CH$_{3}$CCHCCH$_{3}$ on the Al-terminated (001) surface of θ-phase CuAl$_{2}$ by rev-vdW-DF2 => d(C_ads–Al_surf), shortest 2.05 Å, maximum C–C bond distance in the adsorbate 1.54 Å
surface-bound CHNH on aluminum-terminated RuAl(100) by rev-vdW-DF2 => d(C_ads–Al_surf), shortest 2.05 Å, d(N_ads–Al_surf), shortest 2.00 Å, C–H bond length in the adsorbate 1.11 Å, C–N bond length in the adsorbate 1.31 Å, N–H bond length in the adsorbate 1.03 Å